r²SCAN gives Al segregant at the coincidence interface between Cu(111) and β-Si$_{3}$N$_{4}$(0001) (most stable site, one solute atom per 0.50 nm², matched at 9:1 surface cells, rotated by 0°, Si3N4 strained by -0.3% and -0.3%) (remark: an idealized interface, with no sites tried inside the Si3N4) a shortest Al-N distance from the solute of 1.90 Å, a shortest Al-Cu distance from the solute of 2.47 Å, a shortest Al-Si distance from the solute of 2.58 Å, a Bader charge of the Al solute of 1.98 e and a Voronoi volume of the Al solute of 12.2 Å³.
r²SCAN predicts that interfacial Al at coincident Mo(110)/w-AlN(000$\bar{1}$) (N-terminated) (most stable site, one solute atom per 0.84 nm², matched at 6:5 surface cells, rotated by 19.5°, AlN strained by 1.4% and -0.6%) (remark: an idealized interface, with no sites tried inside the AlN) has a shortest Al-N distance from the solute of 2.15 Å, a shortest Al-Mo distance from the solute of 2.69 Å, a Bader charge of the Al solute of 1.27 e and a Voronoi volume of the Al solute of 15.1 Å³.
r²SCAN gives Al segregant at the coincidence interface between Ir(111) and β-Si$_{3}$N$_{4}$(0001) (most stable site, one solute atom per 1.60 nm², matched at 25:3 surface cells, rotated by 30°, Si3N4 strained by 3.2% and 3.2%) (remark: an idealized interface, with no sites tried inside the Si3N4) a shortest Al-N distance from the solute of 1.90 Å, a Bader charge of the Al solute of 2.26 e, a Hirshfeld magnetic moment of the Al solute of 0.00 μB and a Voronoi volume of the Al solute of 15.4 Å³.